First-principles data

crystal, space group, system, theory, remark, result
Si-Si bond breaking by HO₂⁻ in water via the O-O-preserving pathway for silicon modeled as a Si(SiH₃)(OH)₂-SiH₃ cluster, -, "1 M etchant, 3 more waters treated explicitly, associative channel", ωB97M-V/SMD//B3LYP-D4, this method missed its lab check, "Gibbs energy of the reactant complex relative to the separated reactants (25 °C) -13.8 kJ/mol; Gibbs energy of the first transition state relative to the separated reactants (Si-O forms, 25 °C) 12.1 kJ/mol; Gibbs energy of the intermediate relative to the separated reactants (adduct, 25 °C) -7.2 kJ/mol; Gibbs energy of the second transition state relative to the separated reactants (Si-Si breaks and H transfer, 25 °C) 11.1 kJ/mol; Gibbs energy of the product complex relative to the separated reactants (25 °C) -109.6 kJ/mol"
gaseous Zr(NEt2), -, name: (diethylamido)zirconium, ωB97M-V//ωB97X-D3(BJ), a ground state's spin is unsure, electronic energy of the quartet relative to the doublet 0.29 eV
"low-density a-InGaZnO₄ containing one V_O, ρ = 5.53 g cm⁻³", -, "averaged over 3 sites whose O site has 3 In and 1 Ga neighbours, Fermi energy at the CBM, μ taken from ½O₂", DFT-HSE06, a learned potential made the glass; not checked against measurements, formation energy (charge +2) 3.62 eV
CH₃-terminated amorphous SiO₂ (4.1 Si-CH₃ nm⁻²), -, "Co atom (in a molecule with no bond to the surface; bonded to 5 C and Co; one of 2 alike) of intact adsorbed dicobalt hexacarbonyl tert-butylacetylene, adsorption density 0.69 nm⁻²", HSE06 ΔSCF on r2SCAN+rVV10 geometries, "its lab check passed, but had no case like this; one small patch, and a learned potential made the glass; its calibration, in a metal, may not carry over; less sure for a transition metal in a compound", "core-level Co 2p3/2 binding energy (from the vacuum level of the adsorbate-free surface, calibrated to one measured line) 785.72 eV"
gas-phase dissociative ionization e⁻ + Si(nPr)Cl3 → SiCl3 + nPr⁺ (rearranged) + 2 e⁻, -, -, ωB97M-V//ωB97X-D3(BJ), not checked against measurements, thermochemical threshold energy at 0 K 11.04 eV
the gas-phase dissociative ionization e⁻ + InH2Ph → InH2 + Ph⁺ + 2 e⁻, -, -, ωB97M-V//ωB97X-D3(BJ), not checked against measurements, thermochemical threshold energy at 0 K 11.30 eV
ZrN, Fm-3m, "Al_N center, chemical-potential range limited by precipitation of the pure elements or by vacancies forming spontaneously, without other compounds as competing phases", PBEsol on r2SCAN geometries, not checked against measurements, "solution energy (Zr-rich, Al from bulk Al) 4.77 eV; solution energy (N-rich, Al from bulk Al) 7.74 eV"
reaction HCl* + O* → OH* + Cl* on Ni/Si-terminated NiSi(111) precovered with 10.4 O per nm², -, supercell area of 1.16 nm², r2SCAN+rVV10//rev-vdW-DF2, "the same calculation in rev-vdW-DF2 missed its lab check on clean surfaces' barriers; the surface itself rearranges; the layer rearranges into a lower form than its reference; an adsorbed state may be short-lived; the layer has a lower arrangement that the search missed; the layer rearranges into a higher form than its reference, and a lower one may exist; the search may have missed a lower arrangement of the layer; may include a further rebuilding of the surface; the top lies below the separated reactants or products", reverse activation barrier from the separately adsorbed products 0.52 eV
free-standing β-Ga₂O₃ (-201) slab (C2/m phase) with 4 cation layers, -, "pristine surface, indexed using lattice parameters 12.2, 3.0 and 5.8 Å", HSE06 on r2SCAN+rVV10 geometries, "not checked against measurements; the film left that phase as it relaxed, and what it became depends on the search; the k-mesh can miss a band edge", ionisation energy (mean of both faces) 8.82 eV; electron affinity (mean of both faces) 4.45 eV; computed band gap (counting any surface states) 4.36 eV
amorphous TiO2 with 4.1 OH per nm², -, "HfCl4 adsorbed on a full inhibitor layer of acetic acid (bound by AcOH + OH* → C2H3O2* + H2O; 4.1 per nm²), less one molecule per cell,, 1.46 nm² cell", HSE06-D3(BJ)//r2SCAN+rVV10, not checked against measurements; one patch of a glass that a learned potential made, molecular adsorption energy (negative if bound) -1.35 eV
β-Si3N4(0001) with 6.0 NH2 and 6.0 NH per nm², -, "band of the N-H stretch of weakly hydrogen-bonded NH bonded to two Si (one mode per cell) at the reacting site before the step N-H* + SiH3(NiPr2) → N-SiH3* + HNiPr2, 1.5 nm² cell", DFT-PBEsol, such values missed their lab check in r2SCAN+rVV10, harmonic wavenumber 3161 cm-1
diamond cubic Si, Fd-3m, "nearest-neighbor Coᵢ–Ge_Si pair, charge +1, spin 1, about C2v symmetry, nucleus: Ge with 4 Si at 2.39 to 2.43 Å and 1 Co at 2.77 Å, part of the defect, 2.77 Å from the atom with the most spin", r2SCAN on HSE06 geometries, the isotropic part lacks core polarization, isotropic ⁷³Ge hyperfine coupling a -3.79 MHz; axial ⁷³Ge hyperfine coupling b (A∥ = a + 2b) 0.35 MHz
C₂H₂* dissociation to 2 CH* on the Si termination of Mo₃Si(110), -, -, harmonic transition-state theory on rev-vdW-DF2, this method missed its lab check on barriers, "log10 of the forward rate constant in s⁻¹ (200 °C) 3.9; log10 of the forward rate constant in s⁻¹ (300 °C) 5.6; log10 of the forward rate constant in s⁻¹ (400 °C) 6.8; log10 of the backward rate constant in s⁻¹ (300 °C, per site at unit coverages) 7.8; log10 of the reaction probability per collision from the gas (300 °C) 0.0"
amorphous ZrO₂ film with TiN(001) top and bottom electrodes, -, O atom (bonded to 4 Zr at 2.05 to 2.50 Å; 4.4 Å into the amorphous ZrO2 from the electrode's outer plane) in a stack, r2SCAN ΔSCF, "atoms' shifts narrowly missed their lab check; one small model of the interface; the stack has a lower, rebuilt form; the oxide's binding energies are probably too high", "core-level O 1s binding energy (from the Fermi level, calibrated to one measured line) 530.51 eV"
amorphous In-Ga-Zn-O (In:Ga:Zn = 2:1:1), -, "O atom (bonded to 3 In and 1 Zn; 2.90 Å from the defect) at interstitial H (charge -1; as H on metal; nearest metals Zn at 1.6 Å, In at 1.8 Å, In at 3.2 Å, In at 3.4 Å and Ga at 3.5 Å)", DFT-r2SCAN, such values missed their lab check; a learned potential made the glass; usually not the lowest form at this charge; includes a lasting rearrangement of the glass, quadrupole coupling C_Q of ¹⁷O -2.13 MHz; field-gradient asymmetry η 0.86
NiAl, Pm-3m, off-center O on Al's site, DFT-r2SCAN, not checked against measurements, "formation energy relative to that of O's most stable site (extreme Ni-rich limit, where a native defect costs no energy) 1.21 eV; formation energy relative to that of O's most stable site (extreme Al-rich limit, where a native defect costs no energy) 3.26 eV; formation energy relative to that of O's most stable site (chemical potentials midway between their two extremes) 2.23 eV"